According to HSE, As8Ca5 in C2/m has a theoretical E_gap of 1.20 eV.